First-principles data

- NaLiZnGeSe4 (Pc): r2SCAN meta-GGA incompressibility 34 GPa
- Cs3ReO4 (I-42m): DFT (PBEsol) incompressibility 29 GPa
- Mg3Zn3S5Se (P3m1): PET-OMAD-S (machine-learned potential) incompressibility 62 GPa
- In2GaBSb3P (Pmm2): PET-OMAD-S (machine-learned potential) incompressibility 59 GPa
- Y2S2Se (Immm): DFT (PBEsol) incompressibility 54 GPa
- GaAlS3 (R3c): r2SCAN meta-GGA incompressibility 103 GPa
- Sn2PbSi5 (Cmm2): GFN1-xTB (tight binding) incompressibility 69 GPa
- Cs2ZnPbCl6 (Fm-3m): DFT (PBEsol) incompressibility 33 GPa
- LaCu2Ga2 (I4/mmm): HSE06 hybrid DFT incompressibility 85 GPa
- HfTiSi (P4/nmm): DFT (PBEsol) incompressibility 148 GPa
- SrCdZn2Si2 (P-3m1): PET-OMat-S (machine-learned potential) incompressibility 54 GPa
- TaVWSi6 (Fmm2): DFT (PBEsol) incompressibility 202 GPa
- AuAg3In2 (Amm2): MACE-MPA-0 (machine-learned potential) incompressibility 73 GPa
- 2H-GaP: DFT (PBEsol) incompressibility 84 GPa; vs expt.: GaP (cubic, F-43m): bulk modulus 89 GPa
- Ba3BiO (Pm-3m): PET-OMAD-S (machine-learned potential) incompressibility 38 GPa
- B4NP2As (Cm): MACE-MPA-0 (machine-learned potential) incompressibility 175 GPa